Calculated properties

With r²SCAN, we obtain for bismuth titanate in Cc, #9 a Bader volume averaged over Bi sites of 17.6 Å3, a Bader volume averaged over Ti sites of 7.1 Å3 and a Bader volume averaged over O sites of 12.7 Å3.
Calculations on Mg2Rh3Al9 in C2/c, #15 with r²SCAN yield a Bader volume averaged over Mg sites of 6.3 Å3, a Bader volume averaged over Rh sites of 37.0 Å3 and a Bader volume averaged over Al sites of 11.1 Å3.
Calculations on ScPd2Cu3 in C2/c, #15 with r²SCAN yield a Bader volume averaged over Sc sites of 10.0 Å3, a Bader volume averaged over Pd sites of 18.1 Å3 and a Bader volume averaged over Cu sites of 12.7 Å3.
Calculations on CaPd6Sn in P-6m2 with r²SCAN yield a Bader volume averaged over Ca sites of 11.2 Å3, a Bader volume averaged over Pd sites of 17.4 Å3 and a Bader volume averaged over Sn sites of 16.3 Å3.
Calculations on Ac2NBr3 in Ibam, #72 with r2SCAN+rVV10 yield a Bader volume averaged over Ac sites of 25.2 Å3, a Bader volume averaged over N sites of 17.0 Å3 and a Bader volume averaged over Br sites of 36.7 Å3.
With r²SCAN, we obtain for TaFe3B2 in P6/mmm, #191 a Bader volume averaged over Ta sites of 13.4 Å3, a Bader volume averaged over Fe sites of 10.2 Å3 and a Bader volume averaged over B sites of 8.7 Å3.
Calculations on Cs2Pd(CO3)2 in C2/m with r²SCAN yield a Bader volume averaged over Cs sites of 36.3 Å3, a Bader volume averaged over Pd sites of 19.9 Å3, a Bader volume averaged over C sites of 3.3 Å3 and a Bader volume averaged over O sites of 15.5 Å3.
With r²SCAN, we obtain for SrHf2F10 in C2/c a Bader volume averaged over Sr sites of 17.4 Å3, a Bader volume averaged over Hf sites of 9.6 Å3 and a Bader volume averaged over F sites of 15.2 Å3.
With r²SCAN, we obtain for MoPd6Au in P4/mmm, #123 a Bader volume averaged over Mo sites of 13.2 Å3, a Bader volume averaged over Pd sites of 15.1 Å3 and a Bader volume averaged over Au sites of 17.7 Å3.
Calculations on Mg3Pd3Zn2 in Immm, #71 with r²SCAN yield a Bader volume averaged over Mg sites of 5.6 Å3, a Bader volume averaged over Pd sites of 25.0 Å3 and a Bader volume averaged over Zn sites of 15.6 Å3.
Calculations on Cs3Na2ScF9 in P-3m1, #164 with r²SCAN yield a Bader volume averaged over Cs sites of 31.7 Å3, a Bader volume averaged over Na sites of 8.1 Å3, a Bader volume averaged over Sc sites of 8.1 Å3 and a Bader volume averaged over F sites of 15.8 Å3.
Calculations on C16H13BrO2 in P21, #4 with r2SCAN+rVV10 yield a Bader volume averaged over C sites of 10.5 Å3, a Bader volume averaged over H sites of 6.1 Å3, a Bader volume averaged over O sites of 16.2 Å3 and a Bader volume averaged over Br sites of 36.3 Å3.